- Cu4AgNi [P-3m1, #164], (10-10) slab, 6.7 Å film: r2SCAN net magnetic moment 0.10 μB per atom